compound & system & functional & remark & result \\
\hline
m-hafnium oxide & substitutional Si impurity at the Hf site (SiHf), charge +1, spin 1/2, about C1 symmetry, nucleus: O with 3 Hf at 2.07 to 2.19 Å and 1 O at 2.19 Å, with the most spin & PBEsol on HSE06 geometries & - & isotropic hyperfine parameter a for ¹⁷O -47.7 MHz; anisotropic part b of the ¹⁷O hyperfine interaction (A∥ = a$_{iso}$ + 2b) -69.8 MHz; oxygen-17 quadrupole coupling constant (QCC) -6.02 MHz; Voronoi spin population of the atom 0.441 electrons \\
α-alumina & substitutional F impurity at the O site (FO), charge 0, spin 1/2, about C2 symmetry, nucleus: O with 4 Al at 1.86 to 1.99 Å, 1.89 Å from the atom with the most spin, mean of 2 alike & r²SCAN on HSE06 geometries & this charge is never the stable one; in a test radical the isotropic part was over 25% off the all-electron value & isotropic hyperfine parameter a for ¹⁷O -41.0 MHz; anisotropic part b of the ¹⁷O hyperfine interaction (A∥ = a$_{iso}$ + 2b) -1.95 MHz \\